Calculated properties

Mg4IrRhGe2 in P-6m2, hexagonal was studied in DFT (PBEsol), where its lowest optical phonon at the zone centre (negative if imaginary) equals 81.76 cm⁻¹.
The (110) surface of CoPdNi2 in P4/mmm (3.6 Å film) was studied in HSE06 hybrid DFT (remark: doubtful: the run may have ended in a false, metastable or unconverged electronic or spin state), where its work function equals 4.5 eV.
A neutral P vacancy (next to 1 Al and 3 Ga) in Ga5Al3N4P4 in R3m (48-atom cell) was studied in r2SCAN meta-GGA, where its calculated gap between filled and empty levels equals 0.000 eV.
A Pb substitutional on Al (site 3 of 3) in Al4CO4 (aluminium tetraoxycarbide) in Cmc21, orthorhombic (Pb doping level: 12.5%) was studied in optB88-vdW, where its net spin moment of the cell equals 1 μB and its largest spin moment on one atom equals 0.267 μB.
Within HSE06+D3(BJ), ZrS2 (zirconium disulphide) in P63mc, hexagonal is found to have a calculated band gap of 1.8 eV. Experimentally, ZrS2 (C6, P-3m1) has a band gap of 1.68 eV (indirect).
Within HSEsol, Co substituting for Au in Au3Cu in Pm-3m (1 in 24) is found to have a density of states within about 0.4 eV of the Fermi level of 0.239 states/eV per atom, a spin polarisation near the Fermi level of 0.21 %, a net spin moment of the cell of 2.101 μB and a largest spin moment on one atom of 2.109 μB.
A sheet of AlTe was studied in HSE06@PBE, where its electron affinity equals 2.9 eV.
Within MACE-MPA-0 (machine-learned potential), VCo3Ni4 in I4/mmm, tetragonal (remark: without LO-TO splitting) is found to have a top optical phonon of 260 cm-1.
Within PET-OMat-S (machine-learned potential), Nb2VW in Fm-3m, cubic is found to have a longitudinal speed of sound in a polycrystal of 4.604 km/s, a transverse speed of sound in a polycrystal of 1.496 km/s and an elastic Debye temperature of 198.7 K.
A neutral Si vacancy (next to 1 Ge, 5 Mo and 3 Ti) in Ti5Mo5Ge3Si3 in Cm, monoclinic (32 atoms per supercell, pure elements as reference) was studied in DFT-LDA (remark: doubtful: it includes the strain energy of another functional's geometry), where its defect formation energy equals 3.1 eV.
the (100) Ga3Al2As5 surface in I-4m2, tetragonal (6.0 Å thick layer) was studied in TM (remark: doubtful: it includes the strain energy of another functional's geometry), where its surface energy equals 0.8 J/m2.
Within optB88-vdW, MgLaCu2Si2 in C2/m, monoclinic is found to have a density of states within about 0.4 eV of the Fermi level of 0.345 states/eV per atom.
Within HISS+SOC, the (110) surface of Hf2Pt2AlSb in I-42d (4.4 Å film) is found to have a work function of 4.3 eV.
Within DFT (PBEsol), Zr substituting for In (6-fold site) in In3S4 in I41/amd (1 in 12) is found to have a substitution energy of -2.3 eV.
A Ga substitutional on Al (site 4 of 4) in Pt3Ni4Al7 in P4/mmm, tetragonal (Ga doping level: 7.14%) was studied in r2SCAN meta-GGA, where its density of states within about 0.4 eV of the Fermi level equals 0.379 states/eV per atom.
the (110) V3Cr surface in P4/mmm, tetragonal (6.2 Å thick layer) was studied in SG4, where its work function equals 4.8 eV.
A neutral Br vacancy (5-fold site) in K4GaBr5 in I4, tetragonal (30 atoms per supercell, pure elements as reference) was studied in SevenNet-l3i5 (machine-learned potential) (remark: doubtful), where its defect formation energy equals 2.2 eV.
the (010) LaPdAuSn2 surface in P21/m, monoclinic (4.6 Å thick layer) was studied in HISS+SOC, where its density of states within about 0.2 eV of the Fermi level equals 0.599 states/eV per atom.
Within HSE06 hybrid DFT, a neutral Pd-on-Te antisite defect (site 3 of 3) in Pt3PdTe8 in C2/m, monoclinic (simulation box of 36 atoms) (remark: doubtful: the cell, or its vacuum, may be too small for this result) is found to have a density of states within about 0.4 eV of the Fermi level of 0.266 states/eV per atom.
Within r2SCAN+rVV10, the (11-20) Ru2CoNi2Al3 surface in R3m, rhombohedral (4.1 Å thick layer) is found to have a work function of 4.8 eV.
Within r2SCAN meta-GGA, TiNb3Mo5 in Imm2, orthorhombic is found to have a mean distance from Ti to its 14 nearest neighbours of 2.972 Å.
A Ge substitutional on Al in β1-Cu3Al in Fm-3m, cubic (sublattice concentration 1/8) was studied in HSE06 hybrid DFT, where its density of states within about 0.4 eV of the Fermi level equals 0.230 states/eV per atom.
An ultrathin sheet of BiTe2Br4 in P-1, triclinic (thickness 1 layer) was studied in SCAN+rVV10, where its calculated smallest direct gap equals 1.219 eV.
the (11-20) LaYGeSe surface in R3m, rhombohedral (4.2 Å thick layer) was studied in r2SCAN+SOC, where its ionization energy equals 3.6 eV.